Relaxed structures from a DFT study of these cases:
- bulk polar (Pca21) Hf0.5Zr0.5O2; ordered alloy, stress-free
- bulk rock-salt TiN; stress-free
- a shorted capacitor of polar (Pca21) Hf0.5Zr0.5O2 (001) between N-ended TiN(111) electrodes; 6 cation planes thick, ordered alloy, rock-salt TiN strained to fit the film, abrupt single-domain model

They can include metastable forms, forms that only their symmetry keeps from distorting, and reference structures, such as a clean host or a free molecule. Many lattices were held, and may come from another functional. Learned potentials proposed many of the starting structures, and made any amorphous part.

A periodic stack of film and electrode (18 Hf, 60 N, 72 O, 50 Ti and 18 Zr atoms), relaxed in r2SCAN+rVV10 with its third lattice vector free:
218
Lattice="5.2453 0 0 0.0046 15.1053 0 1.295 0.964 29.8075" pbc="T T T"
Hf 4.995 15.064 0.034
Hf 5.072 4.932 0.122
Zr 2.517 7.765 0.121
O 0.669 1.703 0.442
O 0.631 6.757 0.44
O 3.296 1.087 0.549
O 3.307 5.994 0.622
O 0.702 11.765 0.619
O 3.217 11.141 0.955
O 1.265 9.136 1.114
O 3.954 13.724 1.19
O 1.326 14.187 1.207
O 3.953 3.631 1.312
O 1.337 4.072 1.294
O 3.916 8.74 1.339
Hf 0.127 7.739 2.474
Hf 0.123 12.711 2.507
Zr 2.73 15.126 2.517
Hf 0.13 2.674 2.563
Zr 2.791 5.047 2.606
Zr 2.692 10.044 2.649
O 1.939 6.828 3.005
O 4.559 0.921 3.065
O 1.916 1.758 3.092
O 4.603 5.959 3.077
O 4.512 11.024 3.224
O 1.843 11.797 3.198
O 3.819 13.704 3.726
O 1.176 14.137 3.741
O 3.88 3.601 3.803
O 1.22 4.075 3.793
O 3.836 8.634 3.802
O 1.15 9.075 3.76
Hf 5.018 15.066 5.034
Zr 2.402 2.664 5.095
Hf 5.04 4.983 5.08
Zr 2.398 7.682 5.072
Hf 5.003 10.037 5.077
Zr 2.385 12.754 5.053
O 3.207 0.869 5.542
O 3.195 5.88 5.49
O 0.571 1.745 5.564
O 0.578 6.769 5.577
O 3.194 10.955 5.603
O 0.593 11.795 5.66
O 3.939 3.601 6.321
O 1.293 4.069 6.32
O 3.936 8.627 6.305
O 1.286 9.096 6.288
O 3.938 13.677 6.283
O 1.296 14.147 6.29
Zr 2.73 10.044 7.55
Hf 5.369 12.749 7.545
Hf 5.384 2.667 7.572
Zr 2.759 5.004 7.594
Hf 5.379 7.684 7.552
Zr 2.76 15.085 7.58
O 2 1.826 7.936
O 4.624 5.859 7.949
O 2.002 6.856 7.924
O 4.624 0.832 7.974
O 4.582 10.929 8.027
O 1.932 11.834 8.083
O 3.899 3.573 8.831
O 1.237 4.088 8.836
O 3.854 8.616 8.805
O 1.239 9.111 8.813
O 3.87 13.632 8.824
O 1.211 14.129 8.814
Hf 4.995 10.037 9.94
Zr 2.408 2.659 10.022
Hf 5.003 5.023 10.026
Zr 2.397 7.636 9.997
Hf 5.003 15.108 9.993
O 3.059 0.712 10.142
O 3.057 5.732 10.127
O 5.666 6.968 10.15
Zr 2.36 12.723 10.052
O 0.451 1.925 10.196
O 3.119 10.828 10.331
O 5.653 11.895 10.41
O 1.24 14.232 11.322
O 3.889 3.574 11.377
O 1.249 4.152 11.393
O 3.868 8.675 11.382
O 1.134 9.224 11.386
O 3.893 13.631 11.37
O 4.691 0.73 12.175
O 2.096 1.928 12.184
O 4.644 5.784 12.17
O 2.04 6.941 12.154
Hf 5.425 2.535 12.276
Hf 5.388 7.589 12.258
Zr 2.66 10.196 12.311
O 2.044 12.074 12.256
Zr 2.789 15.211 12.292
Zr 2.774 5.118 12.415
Hf 5.419 12.737 12.395
O 4.504 10.975 12.82
N 3.412 3.492 14.385
N 0.846 4.931 14.428
N 0.677 7.954 14.408
N 3.296 9.361 14.376
N 0.791 14.009 14.358
N 0.693 1.974 14.464
N 3.374 6.404 14.485
N 1 10.999 14.467
N 3.462 12.614 14.482
N 3.317 15.533 14.486
Ti 4.352 10.947 14.838
Ti 4.213 1.953 15.349
Ti 1.662 3.45 15.336
Ti 4.314 4.951 15.329
Ti 1.629 6.461 15.304
Ti 1.589 15.536 15.34
Ti 4.207 7.961 15.367
Ti 1.611 9.481 15.394
Ti 1.743 12.515 15.384
Ti 4.302 14.029 15.361
N 5.115 9.486 16.638
N 2.51 1.952 16.696
N 5.135 3.457 16.706
N 2.52 4.943 16.716
N 5.141 6.444 16.701
N 2.492 7.956 16.694
N 2.529 11 16.697
N 5.18 12.538 16.695
N 2.521 14.039 16.715
N 5.145 15.543 16.701
Ti 6.022 1.939 17.932
Ti 3.394 3.453 17.92
Ti 6.003 4.954 17.913
Ti 3.379 6.451 17.923
Ti 0.791 7.96 17.906
Ti 3.408 9.534 17.854
Ti 5.968 11.011 17.859
Ti 3.414 12.499 17.889
Ti 0.786 14.048 17.917
Ti 3.389 15.539 17.932
N 1.623 9.488 19.049
N 4.269 1.938 19.11
N 1.646 3.451 19.108
N 4.266 4.957 19.098
N 1.633 6.46 19.086
N 4.246 7.975 19.065
N 4.258 11.003 19.057
N 1.649 12.513 19.075
N 4.282 14.021 19.095
N 1.658 15.531 19.107
Ti 5.107 9.495 20.235
Ti 2.516 10.964 20.23
Ti 2.508 1.925 20.289
Ti 5.133 3.457 20.282
Ti 2.523 4.975 20.285
Ti 5.142 6.47 20.276
Ti 2.486 7.986 20.259
Ti 5.132 12.477 20.255
Ti 2.545 14.021 20.284
Ti 5.175 15.528 20.287
N 6.031 1.951 21.5
N 3.391 3.458 21.508
N 6.011 4.966 21.534
N 3.372 6.473 21.504
N 5.996 7.98 21.493
N 3.364 9.488 21.487
N 5.999 10.977 21.478
N 3.395 12.475 21.474
N 6.038 14.009 21.523
N 3.409 15.517 21.529
Ti 4.222 7.961 22.714
Ti 1.571 9.465 22.722
Ti 4.216 10.984 22.74
Ti 4.275 1.896 22.79
Ti 1.622 3.439 22.833
Ti 1.62 6.421 22.835
Ti 1.635 12.501 22.774
Ti 4.305 4.931 22.85
Ti 4.364 14.041 22.887
Ti 1.735 15.468 22.917
N 5.128 12.44 23.749
N 2.602 13.912 23.717
N 5.227 15.583 23.721
N 2.496 1.98 23.789
N 5.108 3.385 23.753
N 2.582 4.973 23.776
N 5.111 6.539 23.761
N 2.473 7.981 23.821
N 5.103 9.49 23.789
N 2.479 10.986 23.806
Ti 3.446 3.379 25.432
Ti 3.401 6.358 25.419
Ti 6.005 7.903 25.417
Ti 3.367 9.496 25.359
Ti 5.995 11.076 25.396
Ti 3.343 12.67 25.397
Ti 6.052 1.746 25.456
N 4.22 11.065 26.014
N 4.311 4.908 26.076
N 4.244 7.955 26.095
N 1.62 9.498 26.086
N 1.702 3.298 26.207
N 1.636 6.443 26.211
N 4.295 14.053 26.191
N 1.66 15.445 26.198
N 4.323 1.95 26.28
N 1.66 12.496 26.257
Ti 6.226 4.822 27.043
Ti 3.445 15.502 26.993
Ti 5.979 13.923 27.21
O 4.824 15.276 28.45
O 2.289 4.971 28.519
O 5.265 12.738 28.534
O 2.231 14.763 28.502
O 5.063 4.831 28.577
O 4.827 9.863 28.681
Zr 3.711 3.822 29.786
Hf 5.948 11.186 29.783
Zr 3.741 13.749 29.779
